DFT results

Ca2CoRhO6 in P-1 was studied in r2SCAN+U, where its nearest neighbours (Co–O) equals 1.90 Å, its nearest neighbours (Rh–O) equals 1.94 Å and its nearest neighbours (Ca–O) equals 2.30 Å.

Within r2SCAN meta-GGA, CsCl-type CoBe is found to have a nearest neighbours (Co–Be) of 2.23 Å.

HfNiPtGa in F-43m was studied in r2SCAN meta-GGA, where its nearest neighbours (Hf–Ni) equals 2.70 Å, its nearest neighbours (Hf–Pt) equals 2.70 Å and its nearest neighbours (Ni–Ga) equals 2.70 Å.

Y6RuPd5 in Cmmm was studied in r2SCAN meta-GGA, where its nearest neighbours (Y–Ru) equals 2.96 Å and its nearest neighbours (Y–Pd) equals 2.99 Å.

Sc2Zn2Ga3 in Cmcm was studied in r2SCAN meta-GGA, where its nearest neighbours (Ga–Ga) equals 2.37 Å, its nearest neighbours (Zn–Ga) equals 2.43 Å and its nearest neighbours (Sc–Ga) equals 2.90 Å.

Fe9Ir3B4 in Pm was studied in r2SCAN meta-GGA, where its nearest neighbours (Fe–B) equals 2.09 Å and its nearest neighbours (Ir–B) equals 2.12 Å.

KLi3Cu4F12 in C2/m was studied in r2SCAN meta-GGA, where its nearest neighbours (Cu–F) equals 1.87 Å, its nearest neighbours (Li–F) equals 1.95 Å and its nearest neighbours (K–F) equals 2.69 Å.

Within r2SCAN+U, KCuPuBr5 in C2/c is found to have a nearest neighbours (Cu–Br) of 2.43 Å, a nearest neighbours (Pu–Br) of 2.88 Å and a nearest neighbours (K–Br) of 3.28 Å.